First-principles data

| formula | symmetry | theory | result |
|---|---|---|---|
| hexagonal LaPtH | P-6m2 | r2SCAN+rVV10 | net magnetic moment 0.00 μB/atom |
| H2N–Si–Si–CH3 dimers | - | DFT (PBE) | strain and crowding energy 0.19 eV per dimer; ionisation energy 3.73 eV |
| rhombohedral Al2CCl2 | R-3m | optB86b-vdW | density 2.67 g/cm³; energy above competing phases 197 meV/atom |
| tetragonal BaNiSn3 | I4mm | r2SCAN meta-GGA | volume 25.6 Å³/atom |